DFT results

r2SCAN+rVV10//rev-vdW-DF2 gives the bond scission of adsorbed CH₃C(CH₂)C(CH₂)(CH₃)O that gives CH₃C(CH)C(CH₂)(CH₃)O* and H* on ruthenium (0001) (remark: not checked against measurements) a ΔE_rxn (species adsorbed separately) of -0.45 eV. optB88-vdW//rev-vdW-DF2 predicts that the reaction Mo(N(CH3)2)* + H* → Mo* + HN(CH3)2* on Mo(111) (remark: this method puts whole depositions too far uphill) has a ΔE_rxn (species adsorbed separately) of 0.83 eV.